DFT results

With r2SCAN+rVV10, we obtain for isolated Mn atom on defective free-standing ML 1H-WS2 (one V_S, upper S sublayer) (adsorption from the upper side, relaxed) a QB(Mn) of 0.62 e, a Mn magnetic moment (Hirshfeld) of 3.89 μ_B, a total magnetic moment of 3 μ_B and a shortest Mn–W interatomic distance of 2.64 Å.